DFT results

According to PET-MAD-S 1.6 (machine-learned potential), monoclinic ordered Hf0.5Ti0.5PtS4 (space group C2/m, No. 12) has an energy of formation of -0.99 eV/atom.